Calculated properties

| Compound | Symmetry | System | Theory | Remark | Result |
|---|---|---|---|---|---|
| tetragonal HfNbRh₆ | No. 123 | neutral Hf_Nb defect, supercell size: 32 atoms | PBEsol | - | DOS near EF (about ±0.4 eV) 0.780 states/eV per atom |
| tetragonal AmOCl | No. 129 | - | OFR2 | doubtful | DOS near EF (about ±0.4 eV) 1.335 states/eV per atom; spin polarisation in the vicinity of the Fermi level 100 % |
| rhombohedral CoPtNiSi₃ | No. 160 | - | mBEEF | - | DOS near EF (about ±0.4 eV) 0.457 states/eV per atom |
| tetragonal CrPt₂Al | No. 123 | neutral V_Cr defect, supercell size: 32 atoms | r²SCAN+rVV10 | - | DOS near EF (about ±0.4 eV) 0.465 states/eV per atom; spin polarisation in the vicinity of the Fermi level 38.47 %; total magnetic moment per cell 27.1 Bohr magnetons; largest local magnetic moment (spin contribution) 3.489 Bohr magnetons |
| hexagonal TiIr₃ | No. 194 | vanadium substitutional on Ti, 1 out of 6 | r²SCAN | - | DOS near EF (about ±0.4 eV) 0.733 states/eV per atom |
| PdCuSn | I4/mmm | neutral Cu-on-Sn antisite, 30-atom cell | HSE12s | - | DOS near EF (about ±0.4 eV) 0.311 states/eV per atom |
| orthorhombic Ta₅Si₃ | No. 69 | - | HISS | - | DOS near EF (about ±0.4 eV) 0.270 states/eV per atom |
| tetragonal Ca₂RhNiGe₂ | No. 115 | Ag_Rh defect, 1 out of 4 | r²SCAN+rVV10 | - | DOS near EF (about ±0.4 eV) 0.679 states/eV per atom |
| orthorhombic InGaNAs | No. 25 | neutral V_In defect, supercell size: 32 atoms | r²SCAN+SOC | - | DOS near EF (about ±0.4 eV) 0.102 states/eV per atom |
| orthorhombic Nb₂CN | No. 36 | neutral V_Nb defect, supercell size: 32 atoms | r²SCAN+SOC | - | DOS near EF (about ±0.4 eV) 0.443 states/eV per atom |
| tetragonal Ti₂NbSi₂ | No. 127 | Sc_Ti defect, 1 out of 12 | HSE06 | - | DOS near EF (about ±0.4 eV) 0.410 states/eV per atom |
| Nb2V3Fe | R-3m | Zn substituting for Fe, 1 in 4 | WC | - | DOS near EF (about ±0.4 eV) 1.025 states/eV per atom |